DFT results

We ran HSE06 hybrid DFT on neutral antisite Ta on the W sublattice (site 1 of 2) in orthorhombic Ta3W2N5 [Amm2] (50-atom cell, from the pure elements) (remark: doubtful: it includes the strain energy of another functional's geometry) and found that its E_f is -2.62 eV.

We ran r2SCAN meta-GGA on a neutral N vacancy in Sr2NiAuN [P4/mmm] (30-atom cell, from the pure elements) and found that its E_f is 3.09 eV.

When the neutral C vacancy (site 4 of 4) in trigonal Nb2MoAlC2 [P3m1] (48-atom cell, from the pure elements) is calculated with HSE06 hybrid DFT (remark: doubtful: it includes the strain energy of another functional's geometry), the E_f is -0.10 eV.

When the neutral Te vacancy (next to 1 Cd and 3 Mg) in rhombohedral MgCd3STe3 [R3m] (32-atom cell, from the pure elements) is calculated with r2SCAN meta-GGA, the E_f is 3.47 eV.

We ran DFT (PBEsol) on neutral antisite Al on the Sn sublattice in rhombohedral AlSnS2 [R-3m] (28-atom cell, from the pure elements) and found that its E_f is 0.35 eV.

When neutral antisite W on the Ta sublattice in cubic TaNbW2 [Fm-3m] (32-atom cell, from the pure elements) is calculated with HSE06 hybrid DFT (remark: doubtful: it includes the strain energy of another functional's geometry), the E_f is -0.11 eV.

We ran r2SCAN+D3(BJ) on a neutral As interstitial in Ga4Al3As7 [P1] (42-atom cell, from the pure elements) (remark: doubtful: it includes the strain energy of another functional's geometry) and found that its E_f is 3.61 eV.

We ran HSE06 hybrid DFT on the neutral Zr vacancy in hexagonal Zr2PtPdAl2 [P-6m2] (36-atom cell, from the pure elements) (remark: doubtful: it includes the strain energy of another functional's geometry) and found that its E_f is 2.03 eV.